Simulation summary

1. low-density a-InGaZnO4 (ρ = 5.24 g/cm³), Ga atom (neighbours O at 1.83, 1.83 and 1.88 Å; H at 1.59 Å; nearest metal Zn at 3.06 Å; 1.59 Å from the defect) at an O vacancy holding two H (charge 0; as two H on metals; the missing O was bonded to 2 Ga and 2 Zn; nearest metals Ga at 1.8 Å, Zn at 2.1 Å, Ga at 2.7 Å, Zn at 2.7 Å and Zn at 3.6 Å): HSE06 ΔSCF on r2SCAN geometries (remark: not checked against measurements; a learned potential made the glass; includes a lasting rearrangement of the glass) ΔBE(Ga 2p) relative to the Ga mean in the defect-free film -0.07 eV